Computed values

AM05 predicts that the (0001) face of lutetium sulfide (R-3c, rhombohedral) (t_film = 12.0 Å) has an E_vac − E_CBM of 4.7 eV.

DFT (r2SCAN) gives the (100) face of aluminum gallium nitride AlGaN2 (P-4m2, tetragonal) (t_film = 4.7 Å) a mean distance to the closest neighbouring atom of 1.843 Å, a film thickness (nucleus to nucleus) of 3.194 Å and a minimum interatomic distance of 1.786 Å.